{"formula": "bare NiAl(110) surface", "case": "C atom (bonded to 3 H and Al) of intact adsorbed AlMeCl2, adsorbed at a surface density of 1.08 × 10¹⁴ per cm²", "xc": "r2SCAN ΔSCF on r2SCAN+rVV10 geometries", "remark": "not checked against measurements", "core-level C 1s binding-energy shift (relative to C bonded to 3 H and Al in gaseous AlMeCl2, after adding the adsorbate-free surface's work function) [eV]": -2.49, "initial-state part of the C 1s shift (relative to C bonded to 3 H and Al in gaseous AlMeCl2, after adding the adsorbate-free surface's work function) [eV]": -0.60, "final-state (screening) part of the C 1s shift (relative to C bonded to 3 H and Al in gaseous AlMeCl2, after adding the adsorbate-free surface's work function) [eV]": -1.89}